Computed values

r2SCAN run on CaRuRh2Ga4 [R-3m] finished: color coordinate L* = 78, CIELAB red-green coordinate a* = -5, colour coordinate b* = 6, colour coordinate C* (CIELAB) = 8
r2SCAN run on SrAg2O3 [Pmmn] finished: color coordinate L* = 71, CIELAB red-green coordinate a* = -3, colour coordinate b* = 9, colour coordinate C* (CIELAB) = 9
r2SCAN run on Ba2MgSn [Fm-3m] finished: color coordinate L* = 83, CIELAB red-green coordinate a* = -9, colour coordinate b* = 1, colour coordinate C* (CIELAB) = 9
r2SCAN run on Hf3N8Y5 [R-3m] finished: color coordinate L* = 57, CIELAB red-green coordinate a* = 60, colour coordinate b* = 30, colour coordinate C* (CIELAB) = 67
r2SCAN run on GaGeNb6 [Pm-3] finished: color coordinate L* = 80, CIELAB red-green coordinate a* = 0.00, colour coordinate b* = 3, colour coordinate C* (CIELAB) = 3
r2SCAN run on Hf2NbBi [P4/mmm] finished: color coordinate L* = 76, CIELAB red-green coordinate a* = 3, colour coordinate b* = 2, colour coordinate C* (CIELAB) = 3
r2SCAN run on Ge4La2Pd3Rh [P-4m2] finished: color coordinate L* = 76, CIELAB red-green coordinate a* = -1, colour coordinate b* = 7, colour coordinate C* (CIELAB) = 7
r2SCAN run on Ca8Mg2Pt [C2/m] finished: color coordinate L* = 85, CIELAB red-green coordinate a* = -3, colour coordinate b* = 14, colour coordinate C* (CIELAB) = 15
r2SCAN run on Ni8Si2As [C2/m] finished: color coordinate L* = 78, CIELAB red-green coordinate a* = 0.00, colour coordinate b* = 7, colour coordinate C* (CIELAB) = 7
r2SCAN run on P2Pd8Si [C2/m] finished: color coordinate L* = 78, CIELAB red-green coordinate a* = -1, colour coordinate b* = 6, colour coordinate C* (CIELAB) = 6
r2SCAN run on Ba2IrO6Ti [Fm-3m] finished: color coordinate L* = 61, CIELAB red-green coordinate a* = -3, colour coordinate b* = -3, colour coordinate C* (CIELAB) = 5
r2SCAN run on LaSiTc [P4/nmm] finished: color coordinate L* = 72, CIELAB red-green coordinate a* = -2, colour coordinate b* = 5, colour coordinate C* (CIELAB) = 5